Computed values

## Sr2CrTaO6 (space group I4/m)
SevenNet-l3i5 (machine-learned potential) results
remark: not the ground state
volume: 12.7 Å³/atom

## In3SnPb2Sb3 (space group R3)
hybrid DFT (HSE06) results
longitudinal speed of sound in a polycrystal: 2.690 km/s
transverse speed of sound in a polycrystal: 1.522 km/s
elastic Debye temperature: 161.5 K

## Y3InN (space group Pm-3m), +2.25% biaxial strain in (001), no Poisson relaxation
PET-OMat-S (machine-learned potential) results
lowest optical phonon at the zone centre (negative if imaginary): 98.68 cm⁻¹

## CsAgH3 (space group I4/mmm)
DFT (PBEsol) results
mean electron mass: 0.86 m_e

## SnCl3Br (space group Pmn21), at 4.5 GPa
HSE06+D3 results
remark: without LO-TO splitting
top optical phonon: 403 cm-1

## B11 AgTi (space group P4/nmm)
DFT (PBEsol) results
resistivity times mean free path, ρλ (along c): 18.87 10⁻¹⁶ Ω m²

## In5AlAs2Sb4 (space group P3m1), +2% biaxial strain in (0001), no Poisson relaxation
DFT (PBEsol) results
remark: without LO-TO splitting
top optical phonon: 326 cm-1

## Ag2ScSn (space group P4/mmm)
DFT (PBEsol) results
lowest optical phonon at the zone centre (negative if imaginary): 82.49 cm⁻¹
resistivity from phonons at 300 K (in the basal plane): 17.67 μΩ cm
resistivity from phonons at 300 K (along c): 12.96 μΩ cm
electron-phonon coupling constant λ: 0.317
electrons' mean free path at 300 K: 8.174 nm

## P-Ti3AlC, uniaxial [110] strain of +1.5%
hybrid DFT (HSE06) results
lowest optical phonon at the zone centre (negative if imaginary): 212.5 cm⁻¹

## AuAlSe2 (space group I-42d)
DFT (r2SCAN) results
mean electron mass: 0.09 m_e

## ordered Cd0.75Hg0.25S0.25Te0.75 (space group P3m1), uniaxial [11-20] strain of -1%
r2SCAN+D4+SOC results
volume: 32.1 Å³/atom

## RbKNaP (space group P63mc)
HISS results
calculated band gap: 1.18 eV

## LiSrP (space group P-6m2), (11-20) biaxial strain, ε = -2.4%
SG4 results
calculated smallest direct gap: 0.959 eV

## ZnVN2 (space group R-3m)
DFT (PBEsol) results
density of states within about 0.2 eV of the Fermi level: 0.598 states/eV per atom
mean Fermi velocity: 2.848 10⁵ m/s
shear modulus (Hill average): 84.82 GPa
Young's modulus (Hill average): 228.7 GPa
elastic constant C11: 444.8 GPa
elastic constant C12: 149.5 GPa

## CsBiTe2 (space group R-3m)
DFT (PBEsol) results
calculated smallest direct gap: 1.227 eV

## Zn3Te2Cl2 (space group I213)
DFT (PBEsol) results
bulk modulus: 28 GPa